CsRhF₆ (R3̄)
functional: r2SCAN meta-GGA
formation energy from the elements: -2.1 eV per atom

Y₂ScHf₃N₆ (C2/m)
functional: r2SCAN meta-GGA
formation energy from the elements: -2.0 eV per atom

WFe₅ (P4/mmm)
functional: r2SCAN meta-GGA
formation energy from the elements: 0.1 eV per atom

Cs₂KPmCl₆ (P2₁/c)
functional: r2SCAN+rVV10
formation energy from the elements: -2.5 eV per atom

Sc₃Zn₂Sn (Cmmm)
functional: r2SCAN meta-GGA
formation energy from the elements: -0.5 eV per atom

Na₂CaHgSb₂ (Pmc2₁)
functional: r2SCAN+rVV10
formation energy from the elements: -0.7 eV per atom

Ca2PbSnTe4 (P4/mmm)
functional: r2SCAN+rVV10
formation energy from the elements: -1.1 eV per atom

BaCoF₅ (P2₁2₁2₁)
functional: r2SCAN+U
formation energy from the elements: -3.1 eV per atom